Formula & System & Method & Result \\
\hline
PtSe2 & neutral Se vacancy in a sheet, 36-atom cell & PBE & separation of the outermost nuclei along the surface normal 2.645 angstrom; average outward breathing displacement of the defect's nearest neighbours -0.011 angstrom; maximum displacement of a host atom from its unrelaxed position 0.068 angstrom \\
As$_2$S$_3$ & neutral As vacancy defect (VAs) (site 3 of 4) in a sheet, cell size N$_{atoms}$ = 20 & PBEsol & separation of the outermost nuclei along the surface normal 2.908 angstrom; average outward breathing displacement of the defect's nearest neighbours -0.584 angstrom; maximum displacement of a host atom from its unrelaxed position 1.840 angstrom \\
Zr2S2SeTe & neutral S vacancy (site 1 of 2) in a sheet, 36-atom cell & PBE & separation of the outermost nuclei along the surface normal 3.556 angstrom; average outward breathing displacement of the defect's nearest neighbours 0.461 angstrom; maximum displacement of a host atom from its unrelaxed position 0.470 angstrom \\
WSSe & neutral Se vacancy defect (VSe) in a sheet, supercell of 36 atoms at an in-plane biaxial strain of -1% & PBE & separation of the outermost nuclei along the surface normal 3.461 angstrom; average outward breathing displacement of the defect's nearest neighbours -0.038 angstrom; maximum displacement of a host atom from its unrelaxed position 0.152 angstrom \\
BP & neutral B vacancy defect (VB) in a sheet, cell size N$_{atoms}$ = 32 & PBE & separation of the outermost nuclei along the surface normal 0.000 angstrom; average outward breathing displacement of the defect's nearest neighbours -0.080 angstrom; maximum displacement of a host atom from its unrelaxed position 0.080 angstrom \\
WTe$_2$ (tungsten telluride) & Br-on-Te substitution (BrTe) (site 1 of 2) in a sheet, x_Br = 4.17% & PBEsol & separation of the outermost nuclei along the surface normal 4.184 angstrom; average distance from the impurity site to the 3 nearest atoms 2.740 angstrom; areal strain based on area per atom -0.209 % \\
Bi$_2$Sb$_2$SeTe$_5$ & neutral Se antisite on the Bi site (SeBi) (next to 1 Se and 5 Te) in a sheet, cell size N$_{atoms}$ = 20 & PBEsol & separation of the outermost nuclei along the surface normal 7.368 angstrom; average outward breathing displacement of the defect's nearest neighbours 0.063 angstrom; maximum displacement of a host atom from its unrelaxed position 0.728 angstrom \\
AlN (aluminum nitride) & neutral Al vacancy defect (VAl) in a sheet, cell size N$_{atoms}$ = 32 & PBE & separation of the outermost nuclei along the surface normal 0.000 angstrom; average outward breathing displacement of the defect's nearest neighbours 0.105 angstrom; maximum displacement of a host atom from its unrelaxed position 0.105 angstrom \\